Calculated properties

Q: What does r²SCAN give for the Ta<sub>2</sub>Co/diamond(100) interface?
A: The interfacial energy γ is 3.50 J/m².

Task: estimate the r²SCAN result for the Be/ZnSe(001) interface.
Answer: interfacial energy γ 1.63 J/m²

Task: estimate the r²SCAN result for the CaSi/ZnS(110) interface.
Answer: interfacial energy γ -1.01 J/m²

Q: What does r²SCAN give for the IrSi/Si(111) interface, with Ge segregation?
A: The interfacial energy γ is 0.86 J/m².

Q: What does r²SCAN give for the Cr<sub>3</sub>Ge/AlP(110) interface?
A: The interfacial energy γ is 1.73 J/m².

Q: What does r²SCAN give for the GdSi/Si(100) interface, with Ti segregation?
A: The interfacial energy γ is 0.61 J/m².

Q: What does r²SCAN give for the ZrSi<sub>2</sub>/Si(110) interface, with Sb segregation?
A: The interfacial energy γ is 1.29 J/m².

Q: What does r²SCAN give for the Ni<sub>2</sub>Si/Ga<sub>2</sub>AsP(001) interface?
A: The interfacial energy γ is 1.46 J/m².